Computed values

1. polar orthorhombic (Pca21) Hf0.5Zr0.5O2 with Tm on 12.5% of the cation sites and compensating vacancies on 3.12% of the O sites, fully relaxed, one Hf14Zr14Tm4O62 special quasirandom structure (SQS), single-domain, x_1 along the long axis and x_3 along P, with P referenced to fluorite: DFT-LDA (remark: not checked against measurements; functionals disagree widely) piezoelectric strain coefficient d33 -1.9 pm/V, film piezoelectric modulus d33,f under substrate clamping, along c -1.72 pm/V